Relaxed structures from a DFT study of interstitial Cu at the As core of the 90° Shockley partial in AlAs (F-43m)

They can include metastable forms and reference structures, such as a clean host or a free molecule. Learned potentials proposed many of the starting structures, and made any amorphous part.

The defect in the dipole's cell (Al288As288Cu, charge -2, net moment 1 μB), relaxed in r2SCAN:
577
Lattice="19.6482 -19.728 0.0167 22.0094 19.728 -0.0284 0 0 16.0645" pbc="T T T"
As 20.424 -16.862 0.015
Al 22.72 -16.026 0.016
Al 17.979 -12.758 0.01
As 10.975 -10.283 0.019
As 17.965 -10.291 0.006
Al 20.288 -9.464 0.004
As 20.334 -7.001 0.004
Al 22.654 -6.166 0
Al 29.526 -6.221 0.005
Al 8.616 -6.126 0.016
As 29.584 -3.78 0.007
As 36.307 -3.802 0.036
As 8.53 -3.669 0.019
As 22.778 -3.706 0.001
Al 3.845 -2.867 0.02
Al 18.207 -2.883 -0.001
As 25.379 -0.411 -0.007
As 38.307 -0.449 -0.005
Al 7.944 0.406 0.037
Al 35.957 0.353 0.042
As 35.429 2.801 -0.014
As 21.174 2.867 -0.005
As 28.131 2.873 0.011
Al 23.502 3.706 -0.002
Al 16.678 3.755 -0.005
As 30.604 6.131 0.03
As 16.747 6.196 -0.002
As 23.623 6.166 -0.004
Al 32.954 6.947 0.007
Al 19.043 7 -0.007
Al 25.95 6.992 0.003
As 19.067 9.45 -0.006
As 25.995 9.456 -0.004
Al 14.455 10.235 0.007
Al 21.372 10.266 -0.004
Al 28.322 10.282 0.004
As 14.435 12.676 0.032
As 21.347 12.716 0.001
As 28.305 12.747 -0.009
Al 16.73 13.494 0.003
Al 23.648 13.557 -0.009
As 23.554 16.012 -0.007
Al 18.908 16.819 -0.005
Al 31.884 -2.994 0.094
As 3.508 -0.418 0.096
Al 1.185 0.417 0.059
Al 30.523 3.649 0.075
As 32.137 -0.588 0.297
Al 13.971 0.616 0.252
Al 11.65 0.61 1.364
As 12.264 -3.585 1.859
As 34.737 -0.501 1.95
As 10.958 2.936 1.922
As 16.963 -16.863 2.013
Al 19.272 -16.028 2.022
As 19.161 -13.567 2.017
As 26.06 -13.518 1.989
Al 14.456 -12.789 2.018
Al 21.472 -12.743 2.015
As 14.466 -10.299 2.012
As 21.444 -10.283 2.011
As 28.338 -10.264 1.991
Al 16.802 -9.465 2.016
Al 30.656 -9.503 1.998
Al 9.823 -9.405 2.029
Al 23.751 -9.449 2.01
As 30.655 -7.072 1.998
As 16.851 -6.993 2.02
As 23.784 -6.993 2.008
As 9.845 -6.911 2.02
Al 19.189 -6.172 2.015
Al 26.095 -6.179 2.002
Al 12.195 -6.072 1.95
As 5.057 -3.67 2.034
As 19.321 -3.709 2.022
As 26.186 -3.722 1.998
Al 21.659 -2.87 2.01
Al 28.494 -2.915 1.995
Al 35.173 -2.893 2.02
Al 14.704 -2.827 1.986
As 28.738 -0.456 1.959
As 21.95 -0.416 2.019
Al 17.534 0.4 2.033
Al 24.278 0.434 1.999
Al 39.386 0.412 1.995
As 4.224 2.872 2.005
As 17.752 2.861 2.004
As 24.643 2.881 2.013
Al 34.181 3.538 2.004
Al 20.052 3.698 2.008
Al 27.004 3.702 2.028
Al 6.484 3.762 1.965
Al 13.224 3.798 1.968
As 34.128 6.055 1.998
As 13.287 6.235 1.998
As 20.167 6.157 2.003
As 27.111 6.169 2.017
Al 8.709 7.024 1.954
Al 15.596 6.99 2.003
Al 22.478 6.991 2.006
Al 29.461 6.971 2.042
As 15.611 9.432 2.009
As 22.525 9.449 2.005
As 29.505 9.457 2.015
Al 17.911 10.248 2.006
Al 24.838 10.289 2.005
As 17.884 12.694 2.009
As 24.825 12.751 2.003
Al 20.172 13.539 1.999
Al 27.143 13.595 2.003
As 20.077 15.993 1.996
Al 22.356 16.841 1.992
As 22.055 19.296 2.004
Al 32.943 -6.245 2.067
As 32.919 -3.809 2.139
Al 7.378 -2.789 2.063
As 15.262 -0.43 2.063
Al 4.686 0.43 2.075
As 31.729 2.756 2.074
As 7.061 -0.338 2.186
Al 31.056 0.348 2.254
As 11.794 -0.392 3.675
Al 11.21 -2.766 3.929
Al 27.681 0.41 3.941
Al 35.915 0.393 3.865
As 20.436 -16.856 4.032
Al 22.736 -16.025 4.032
As 15.675 -13.571 4.023
As 22.623 -13.567 4.023
Al 17.997 -12.746 4.024
Al 24.921 -12.739 4.015
As 10.984 -10.282 4.028
As 17.976 -10.283 4.021
As 24.883 -10.287 4.014
Al 20.297 -9.46 4.02
Al 27.187 -9.485 4.004
Al 13.31 -9.415 4.011
As 20.342 -6.999 4.019
As 27.189 -7.047 4.008
As 13.338 -6.922 3.993
Al 29.507 -6.321 4.003
Al 22.658 -6.164 4.015
Al 15.696 -6.134 4.028
Al 8.693 -6.008 4.031
As 29.501 -3.907 3.982
As 36.309 -3.762 4.016
As 15.799 -3.666 4.039
As 22.783 -3.706 4.015
As 8.73 -3.493 4.04
Al 3.817 -2.87 4.03
Al 18.18 -2.863 4.029
Al 25.102 -2.876 4.007
As 3.478 -0.418 4.028
As 25.37 -0.42 4.006
As 38.27 -0.427 3.986
Al 1.155 0.419 4.022
Al 14.087 0.388 4.038
As 28.186 2.843 4.029
As 35.467 2.843 4
As 14.311 2.863 3.963
As 21.178 2.871 4.019
As 7.557 3.02 4.001
Al 16.609 3.682 4.002
Al 23.502 3.713 4.016
Al 37.788 3.692 3.99
Al 9.858 3.793 3.952
As 16.713 6.14 4.008
As 9.851 6.239 3.958
As 23.631 6.174 4.013
Al 32.977 6.949 4.003
Al 12.15 7.027 4.002
Al 19.017 6.966 4.01
Al 25.957 7.013 4.015
As 19.055 9.421 4.009
As 12.149 9.463 4.006
As 26.018 9.482 4.01
Al 14.464 10.227 4.017
Al 21.357 10.262 4.009
Al 28.349 10.33 4.011
As 14.455 12.661 4.032
As 21.332 12.719 4.005
As 28.369 12.813 4.004
Al 16.733 13.519 4.01
Al 23.634 13.556 4.005
As 23.529 16.012 4.001
Al 18.916 16.844 3.992
Al 31.732 -3.036 4.149
As 18.542 -0.419 4.093
Al 20.872 0.418 4.053
Al 30.616 3.599 4.084
As 30.633 6.097 4.052
Al 8.069 0.626 4.274
As 31.22 -0.618 4.623
Al 10.381 0.613 5.387
As 28.939 -0.601 5.782
As 34.918 -0.455 5.888
As 10.974 2.95 5.939
As 16.958 -16.858 6.04
Al 19.273 -16.03 6.043
As 19.16 -13.568 6.037
As 26.056 -13.517 6.04
Al 14.503 -12.733 6.028
Al 21.472 -12.746 6.034
As 14.488 -10.26 6.019
As 21.442 -10.285 6.031
As 28.337 -10.266 6.015
Al 23.749 -9.453 6.021
Al 30.649 -9.486 6.034
Al 9.825 -9.402 6.031
Al 16.822 -9.449 6.029
As 16.869 -6.986 6.024
As 23.781 -6.999 6.024
As 30.649 -7.05 6.036
As 9.845 -6.91 6.036
Al 19.204 -6.168 6.028
Al 26.094 -6.2 6.02
Al 12.194 -6.07 6.023
As 5.033 -3.699 6.025
As 19.34 -3.71 6.026
As 26.177 -3.748 6.017
As 12.255 -3.581 6.024
Al 28.495 -3.017 5.984
Al 21.679 -2.87 6.029
Al 35.163 -2.923 6.002
Al 7.342 -2.807 6.031
As 22.013 -0.421 6.039
Al 24.329 0.437 6.024
Al 39.375 0.417 5.992
As 4.21 2.879 6.034
As 17.723 2.859 6.02
As 24.653 2.888 6.02
Al 13.26 3.737 5.981
Al 20.036 3.69 6.02
Al 27.008 3.709 6.004
Al 34.279 3.689 6.02
Al 6.481 3.762 6.035
As 13.282 6.19 5.998
As 20.158 6.151 6.019
As 27.114 6.175 6.018
As 34.185 6.16 6.013
Al 8.71 7.017 5.979
Al 15.588 6.974 6.015
Al 22.471 6.984 6.016
Al 29.459 6.991 6.026
As 15.61 9.418 6.02
As 22.52 9.442 6.011
As 29.504 9.471 6.018
Al 17.909 10.241 6.013
Al 24.833 10.28 6.014
As 17.888 12.689 6.006
As 24.815 12.738 6.008
Al 20.175 13.544 6.009
Al 27.131 13.576 6.005
As 20.078 16.003 5.998
Al 22.36 16.851 6.008
As 22.072 19.312 6.013
Al 32.959 -6.288 6.055
As 32.937 -3.854 6.088
Al 14.664 -2.802 6.068
As 6.778 -0.407 6.101
Al 4.509 0.419 6.067
Al 17.356 0.412 6.086
As 31.941 2.826 6.098
As 14.974 -0.353 6.192
Al 32.658 0.435 6.283
As 10.235 -0.405 7.68
Al 10.847 -2.787 7.938
Al 27.939 0.425 7.922
Al 35.97 0.422 7.891
As 15.668 -13.565 8.046
As 22.623 -13.56 8.047
Al 17.994 -12.746 8.047
Al 24.913 -12.695 8.035
As 10.981 -10.258 8.045
As 17.974 -10.279 8.043
As 24.893 -10.246 8.034
Al 20.298 -9.455 8.04
Al 13.323 -9.441 8.035
Al 27.205 -9.444 8.023
As 13.37 -6.964 8.012
As 20.345 -6.992 8.041
As 27.232 -6.993 8.031
Al 15.719 -6.158 8.036
Al 22.667 -6.159 8.037
Al 29.545 -6.205 8.043
Al 8.618 -6.125 8.048
As 36.309 -3.797 7.993
As 15.854 -3.7 8.032
As 22.807 -3.696 8.036
As 29.606 -3.747 8.035
Al 3.846 -2.865 8.044
Al 18.213 -2.877 8.039
Al 25.137 -2.86 8.027
As 18.573 -0.433 8.034
As 25.551 -0.412 7.96
As 38.277 -0.45 7.994
Al 20.892 0.417 8.031
As 7.623 2.883 8.015
As 21.175 2.871 8.028
As 28.216 2.872 7.982
As 35.45 2.853 8.044
As 14.391 3.017 8.015
Al 23.503 3.71 8.023
Al 30.611 3.657 8.038
Al 37.781 3.698 8.024
Al 9.875 3.777 7.955
Al 16.674 3.759 8.03
As 30.63 6.139 8.024
As 9.846 6.222 7.984
As 16.744 6.199 8.028
As 23.622 6.169 8.026
Al 12.152 6.999 8.009
Al 19.04 7.002 8.027
Al 25.95 6.993 8.025
Al 32.971 6.982 8.012
As 12.148 9.44 8.02
As 19.066 9.45 8.026
As 25.996 9.457 8.025
Al 14.462 10.211 8.03
Al 21.372 10.266 8.018
Al 28.322 10.287 8.027
As 14.449 12.646 8.045
As 21.348 12.716 8.006
As 28.305 12.751 8.021
Al 16.736 13.485 8.01
Al 23.648 13.561 8.017
As 23.553 16.017 8.008
Al 18.914 16.814 8.004
As 20.424 -16.858 8.06
Al 22.722 -16.023 8.057
As 8.531 -3.668 8.053
Al 31.935 -3.048 8.148
As 3.499 -0.416 8.112
Al 1.174 0.419 8.059
Al 7.946 0.407 8.071
Al 13.967 0.618 8.289
As 32.467 -0.644 8.503
Al 11.647 0.611 9.4
As 34.681 -0.621 9.682
As 12.263 -3.583 9.894
As 26.06 -13.515 10.026
As 21.445 -10.284 10.048
As 28.334 -10.258 10.03
Al 30.646 -9.49 10.043
Al 23.755 -9.442 10.046
As 23.799 -6.985 10.044
Al 26.112 -6.161 10.04
Al 12.195 -6.069 9.987
As 26.229 -3.701 10.04
Al 35.186 -3.036 10.012
Al 21.682 -2.864 10.043
Al 28.546 -2.891 10.05
Al 14.703 -2.825 10.021
As 22.029 -0.414 10.03
As 28.831 -0.433 10.003
Al 24.392 0.421 9.994
Al 39.391 0.421 9.968
As 4.225 2.871 10.041
As 10.957 2.936 9.956
As 17.752 2.866 10.037
As 24.667 2.877 10.017
Al 34.107 3.611 10.026
Al 20.054 3.704 10.04
Al 27.027 3.687 10.012
Al 6.485 3.764 10
Al 13.223 3.798 10.002
As 34.113 6.103 10.018
As 13.287 6.234 10.032
As 20.167 6.162 10.036
As 27.122 6.158 10.023
Al 8.708 7.028 9.992
Al 15.597 6.988 10.038
Al 22.478 6.994 10.036
Al 29.464 6.981 10.04
As 15.611 9.427 10.043
As 22.522 9.453 10.033
As 29.505 9.463 10.033
Al 17.908 10.249 10.034
Al 24.838 10.288 10.033
As 17.881 12.697 10.029
As 24.821 12.751 10.031
Al 20.182 13.508 10.011
Al 27.14 13.594 10.034
As 20.096 15.949 9.982
Al 22.36 16.837 10.008
As 22.059 19.295 10.003
As 16.937 -16.878 10.062
Al 19.257 -16.037 10.072
As 19.151 -13.577 10.058
Al 14.454 -12.796 10.06
Al 21.465 -12.745 10.054
As 14.468 -10.304 10.051
Al 16.803 -9.468 10.054
Al 9.824 -9.403 10.062
As 30.642 -7.053 10.053
As 16.857 -6.994 10.057
As 9.845 -6.909 10.054
Al 32.961 -6.34 10.094
Al 19.195 -6.171 10.05
As 5.052 -3.671 10.063
As 19.338 -3.706 10.055
Al 7.374 -2.79 10.095
As 15.261 -0.428 10.096
Al 4.676 0.427 10.1
Al 17.532 0.404 10.066
As 31.685 2.834 10.085
As 32.954 -3.929 10.152
As 7.053 -0.34 10.216
Al 31.113 0.422 10.21
As 11.791 -0.392 11.709
Al 24.924 -12.724 12.049
As 24.898 -10.266 12.049
Al 13.307 -9.423 12.049
Al 27.204 -9.442 12.041
As 27.23 -6.989 12.048
As 13.337 -6.928 12.027
Al 22.659 -6.165 12.049
As 22.802 -3.705 12.047
Al 25.128 -2.863 12.049
Al 11.206 -2.765 11.962
As 38.54 -0.553 11.986
As 25.442 -0.41 12.035
Al 1.144 0.405 12.048
Al 27.774 0.432 12.044
Al 34.408 0.368 11.984
As 35.211 2.742 12.035
As 14.313 2.863 11.995
As 21.19 2.869 12.041
As 28.148 2.877 12.049
As 7.559 3.019 12.033
Al 37.66 3.516 12.042
Al 16.61 3.685 12.036
Al 23.52 3.706 12.033
Al 9.858 3.794 11.985
As 16.714 6.144 12.044
As 9.852 6.239 11.991
As 23.638 6.17 12.037
Al 32.96 6.948 12.048
Al 12.15 7.028 12.034
Al 19.017 6.972 12.043
Al 25.967 7.001 12.035
As 19.051 9.428 12.043
As 12.151 9.463 12.038
As 26.019 9.474 12.036
Al 21.357 10.259 12.041
Al 28.349 10.322 12.042
As 21.328 12.713 12.038
As 28.366 12.808 12.036
Al 16.738 13.519 12.04
Al 23.63 13.553 12.035
As 23.521 16.009 12.029
Al 19.019 16.76 12.023
As 20.433 -16.867 12.068
Al 22.733 -16.026 12.066
As 15.602 -13.699 12.061
As 22.626 -13.565 12.058
Al 17.937 -12.812 12.062
As 10.98 -10.284 12.065
As 17.951 -10.332 12.055
Al 20.277 -9.483 12.054
As 20.339 -7.016 12.051
Al 29.541 -6.194 12.059
Al 15.695 -6.138 12.06
Al 8.689 -6.011 12.066
As 36.351 -3.751 12.051
As 15.802 -3.669 12.069
As 29.611 -3.738 12.064
As 8.726 -3.495 12.073
Al 3.811 -2.874 12.06
Al 18.183 -2.863 12.055
Al 31.916 -2.948 12.132
As 3.472 -0.422 12.054
As 18.561 -0.419 12.111
Al 14.085 0.389 12.07
Al 20.899 0.415 12.056
Al 30.529 3.672 12.107
As 30.607 6.146 12.067
Al 14.471 10.214 12.059
As 14.465 12.643 12.083
As 32.095 -0.479 12.199
Al 8.062 0.623 12.306
Cu 36.5 -0.513 12.912
Al 10.376 0.611 13.418
As 14.464 -10.315 14.047
As 28.335 -10.264 14.045
Al 21.671 -2.877 14.05
Al 24.318 0.433 14.036
Al 39.428 0.366 14.049
As 10.975 2.947 13.971
As 17.73 2.858 14.048
Al 13.261 3.735 14.012
Al 20.046 3.687 14.045
As 20.163 6.15 14.048
As 13.285 6.187 14.028
Al 8.709 7.019 14.008
Al 22.478 6.981 14.046
As 22.519 9.441 14.047
Al 17.906 10.249 14.05
Al 24.835 10.274 14.045
As 24.81 12.734 14.041
Al 27.128 13.571 14.039
As 16.928 -16.917 14.068
Al 19.242 -16.053 14.065
As 19.144 -13.589 14.067
As 26.057 -13.518 14.069
Al 14.444 -12.808 14.062
Al 21.46 -12.753 14.063
As 21.44 -10.289 14.061
Al 16.798 -9.481 14.058
Al 30.644 -9.481 14.058
Al 9.822 -9.41 14.072
Al 23.749 -9.444 14.052
As 16.858 -7.011 14.052
As 23.792 -6.986 14.056
As 30.642 -7.046 14.064
As 9.842 -6.916 14.07
Al 32.947 -6.28 14.093
Al 19.193 -6.181 14.055
Al 26.106 -6.159 14.055
Al 12.191 -6.073 14.054
As 32.948 -3.863 14.13
As 5.027 -3.703 14.059
As 19.332 -3.721 14.05
As 26.221 -3.701 14.059
As 12.253 -3.583 14.055
Al 35.2 -2.967 14.092
Al 28.536 -2.873 14.072
Al 7.336 -2.809 14.063
Al 14.663 -2.803 14.095
As 6.77 -0.409 14.133
As 22.004 -0.427 14.053
As 28.845 -0.422 14.068
Al 4.498 0.413 14.1
Al 17.364 0.411 14.104
As 31.679 2.811 14.135
As 4.212 2.875 14.063
As 24.644 2.884 14.051
Al 34.098 3.571 14.087
Al 26.992 3.715 14.059
Al 6.481 3.761 14.065
As 34.111 6.075 14.063
As 27.108 6.178 14.055
Al 15.589 6.976 14.054
Al 29.453 6.99 14.076
As 15.609 9.42 14.068
As 29.5 9.47 14.057
As 17.88 12.698 14.051
Al 20.18 13.519 14.061
As 20.096 15.961 14.074
Al 22.368 16.838 14.054
As 22.126 19.299 14.076
As 14.98 -0.354 14.219
As 34.694 -0.596 14.285
Al 31.211 0.367 14.289
As 10.233 -0.406 15.711
As 13.365 -6.976 16.038
Al 10.847 -2.787 15.968
Al 20.88 0.415 16.049
Al 27.701 0.432 16.027
As 7.623 2.882 16.044
As 14.394 3.015 16.046
Al 37.751 3.668 16.046
Al 9.876 3.776 15.985
As 9.848 6.22 16.012
Al 12.154 6.997 16.036
As 12.151 9.437 16.039
As 15.655 -13.59 16.072
As 22.621 -13.564 16.072
Al 24.91 -12.699 16.063
As 24.887 -10.251 16.062
Al 13.313 -9.456 16.059
Al 27.198 -9.452 16.052
As 27.216 -7.004 16.06
Al 15.713 -6.166 16.062
As 15.848 -3.707 16.059
Al 25.098 -2.865 16.056
As 18.564 -0.439 16.057
